We ran DFT (r2SCAN) on the W_Hf–C_O complex in monoclinic hafnium oxide (remark: C_O–W_Hf can rearrange into a lower defect) and found that its metastable charge-state transition level (2+/3+) referenced to the VBM is 1.49 eV, its metastable charge-state transition level (1+/2+) referenced to the VBM is 1.55 eV and its metastable charge-state transition level (0/1+) referenced to the VBM is 1.30 eV.
When the point defect Al_Mg in beta-NaFeO2-type magnesium tin nitride is calculated with hybrid DFT (HSE06), the charge-state transition level (0/1+) referenced to the VBM is 2.24 eV and the charge-state transition level (0/1+) under the CBM is 0.03 eV.
We ran r2SCAN+U on a (101)-oriented surface of purpurite (manganese(III) phosphate) (outermost layer 2 O, subsurface O) and found that its local magnetic moment of the topmost Mn atoms is 3.40 Bohr magnetons.
We ran r2SCAN+rVV10 on ordered Cd0.5Zn0.5Te0.25Se0.75 (30-1) (space group C2) (outermost layer Cd2Zn2TeSe3, subsurface Cd2Zn2TeSe3) and found that its surface energy is 0.47 J m-2.
When zirconium dodecaboride (100) (space group Fm-3m) (outermost layer 4 B, subsurface 4 B and, on the other side, outermost layer ZrB4, subsurface 4 B) is calculated with DFT (r2SCAN), the mean surface energy γ is 2.63 J m-2 and the average isotropic surface stress (positive = tensile) is 2.1 N/m.
We ran r2SCAN with HSE06 band edges on the point defect V_F in KBOF2 (space group P2_1/c) (site 4e at 0.49 0.65 0.07, in the growth that favours it most) (remark: further charges may be stable) and found that its defect formation enthalpy with the Fermi energy at midgap is 0.12 eV.
When the H_i–Nb_Ti complex in anatase (titanium dioxide) is calculated with DFT (r2SCAN), the binding energy of the complex (> 0 is attractive) for (Nb_Ti-H_i)^{2+} formed from Nb_Ti^{1+} + H_i^{1+} is -0.14 eV.
When the (310) surface of Sr4Bi3 (space group I-43d) (ending in SrBi2 over 2 Sr) is calculated with r2SCAN+rVV10, the vacuum work function is 3.61 eV.
We ran DFT (r2SCAN) on CrBeCe3S7 (11-20) (space group P6_3) (outermost layer Ce, subsurface CeS2, 2 S, Ce and 2 S) and found that its local magnetic moment of the topmost Ce atoms is 1.02 Bohr magnetons and its local magnetic moment of the topmost Cr atoms is 2.66 Bohr magnetons.
We ran r2SCAN+rVV10 on a configurationally random alloy of PtxPo1−xS2 (x = 0.857) (space group P-3m1) and found that its heat of mixing is 38.5 meV atom⁻¹, its interaction parameter Ω is 0.944 eV per shared site, its mass per unit volume is 7.22 g cm⁻³ and its excess volume relative to Vegard's law is 1.9 %.
When ZrCaGeO5 (space group P-1) is calculated with r2SCAN with HSE06 band edges, the p-type pinning level above the valence band edge is 1.64 eV and the n-type doping limit (E_CBM − E_F) is 1.28 eV.
We ran DFT (r2SCAN) on the (110) surface of Ca2Ta2O7 (space group Fd-3m) (ending in half a plane of O over half a plane of CaTa, half a plane of O and CaTaO3) and found that its change in distance of the outermost O atoms from the slab midplane on relaxation is -0.04 Å.
When the (111) surface of PbPo (space group Fm-3m) (ending in half a plane of Po over Pb) is calculated with r2SCAN+rVV10, the tensile surface stress τ averaged over in-plane directions is 0.3 N/m.
When the (13-1) surface of C14H8AgN5 (space group C2/c) (ending in NH over H, H, NH and 2 H) is calculated with r2SCAN+rVV10, the tensile surface stress τ averaged over in-plane directions is 0.2 N/m.
When a configurationally random alloy of CaxBa1−xF2 (x = 0.75) (space group Pnma) is calculated with hybrid DFT (HSE06), the calculated electronic band gap is 9.29 eV.
When ordered AlSb0.75As0.25 (210) (space group P-43m) (outermost layer half a plane of SbAs, subsurface Al) is calculated with r2SCAN+rVV10, the height of occupied surface states above the valence-band maximum (VBM) is 0.34 eV and the tensile surface stress τ averaged over in-plane directions is 0.7 N/m.
We ran DFT (r2SCAN) on a neutral Nb vacancy in wolframite-type ScNbO4 (space group P2/c) (Nb-rich) and found that its E_f is 15.09 eV.
We ran r2SCAN+rVV10 with HSE06 band edges on the point defect La_Sr in Sr3TeS2 (space group Immm) (site 4i at 0 0 0.32, in the growth that favours it most) and found that its formation energy in the +1 charge state with the Fermi level at the valence band maximum is -1.84 eV and its formation energy in the 0 charge state with the Fermi level at the valence band maximum is 0.72 eV.
We ran r2SCAN+rVV10 on a configurationally random alloy of MoxW1−xS2 (x = 0.103) (space group R3m) and found that its average Mo–S nearest-neighbor distance is 2.41 Å and its average W–S nearest-neighbor distance is 2.41 Å.
We ran r2SCAN with HSE06 band edges on antifluorite magnesium stannide and found that its p-type pinning level above the valence band edge is -0.56 eV and its n-type doping limit (E_CBM − E_F) is -0.61 eV.
We ran DFT (r2SCAN) on Zn4Pd4La3 (001) (space group Immm) (outermost layer Pd, subsurface 2 Zn) and found that its vacuum work function is 3.79 eV.
When Cu2Mg2Ca3As4 (0001) (space group P-3m1) (outermost layer Mg, subsurface As, from the bulk band edges) is calculated with hybrid DFT (HSE06), the electron affinity (EA) is 1.79 eV.
When NiAs-type aluminum arsenide (10-10) (space group P6_3/mmc) (outermost layer As, subsurface 2 Al) is calculated with DFT (r2SCAN), the surface energy is 0.80 J m-2.
We ran r2SCAN with HSE06 band edges on Pt vacancy in Na2PtSe2 (space group Cmc21) (remark: further charges may be stable) and found that its number of unpaired electrons in the 0 charge state is 0.00, its number of unpaired electrons in the -1 charge state is 1 and its number of unpaired electrons in the -2 charge state is 0.00.